When the reaction CCCHCHCHO* → CHCHCHCC* + O* on Cu(111) is calculated with r2SCAN+rVV10//rev-vdW-DF2 (remark: not checked against measurements), the reaction energy (each species adsorbed separately) is 0.26 eV. We ran HSE06+rVV10 on r2SCAN+rVV10 geometries on one Cu atom on free-standing pristine monolayer 1H-MoS₂, at 4% biaxial tension (remark: not checked against measurements) and found that its barrier to pass through the sheet from where it lands is 2.61 eV. We ran transition-state theory on r2SCAN+rVV10 on tetrakis(dimethylamido)molybdenum adsorbed on a full inhibitor layer of butanethiol (bound by BuSH → C4H9S* + ½ H2; 5.9 per nm²), less one molecule per cell, on bare (110) face of molybdenum (10 Pa gas pressure, 1.54 nm² cell) (remark: not checked against measurements; its electronic state is in doubt; with estimated vibrations) and found that its log10 of the equilibrium fractional coverage by the intact molecule, ignoring reactions (250 °C) is -10.6. We ran HSE06 ΔSCF on r2SCAN+rVV10 geometries on a C atom (in C2H4O; bonded to 3 H and C) of reacted MeCHO (inserted into a surface Si-O bond) on a-SiO₂ (4.1 F/nm²) (surface coverage 0.69 nm⁻²) (remark: its lab check passed, but had no case like this; one small patch, and a learned potential made the glass; the surface is metastable, as it has a lower form; other products may be lower) and found that its core-level C 1s binding energy (from the vacuum level of the adsorbate-free surface, calibrated to one measured line) is 290.65 eV.